Within PET-OMat-S (machine-learned potential), CoPd2Si6 [I4/mmm] is found to have a lowest optical phonon at the zone centre (negative if imaginary) of 74.19 cm⁻¹.

Within MACE-MPA-0 (machine-learned potential), LaFe4Sb12 [Im-3] (+2.25% biaxial strain in the (111) plane) is found to have a volume of 23.0 Å³ per atom.

Within DFT (PBEsol), Ga4Al2P5As [Cm] (biaxially strained by +1% in the (001) plane) is found to have a longest distance from Al to its first shell of neighbours of 2.436 Å and a strain normal to the (001) plane of -0.763 %.

Within PET-MAD-S 1.6+D3(BJ) (machine-learned potential), Sr2MgWO6 [P4/mcc] is found to have a volume of 12.4 Å³ per atom.

Within DFT (PBEsol), Sr2ZrNbO6 [P4/mmm] is found to have a formation energy of -3.13 eV per atom.

KLaCrO4 [Cmmm] (NSP calculation) was studied in DFT (PBEsol), where its density of states within about 0.4 eV of the Fermi level equals 0.600 states/eV per atom.

Cd4SeTe3 [P3m1] (-2% biaxial strain in the (0001) plane) was studied in PBE0@PBE, where its calculated band gap equals 1.63 eV.

LaAlO3 [P3m1] was studied in DFT (PBEsol), where its lowest optical phonon at the zone centre (negative if imaginary) equals 109.5 cm⁻¹.

Y2InN3 [P-3m1] was studied in DFT (PBEsol), where its electron effective mass equals 0.41 electron masses.

Within DFT (PBE), MnFe4Ni11 [Cm] (+2.4% biaxial strain in the (010) plane) is found to have a longest distance from Mn to its first shell of neighbours of 2.635 Å and a strain normal to the (010) plane of -3.008 %.

Within HSE06@PBE, high-temperature clinoenstatite (MgSiO3) [C2/c] (+0.75% biaxial strain in the (001) plane) is found to have a calculated smallest direct gap of 6.463 eV. Measurements on unstrained MgSiO3 (enstatite, Pbca) find a band gap of 8.8 eV (300 K, normal-incidence specular reflectance).

Within DFT (PBE), K2Pb2PSb [P3m1] is found to have a calculated band gap of 0.31 eV.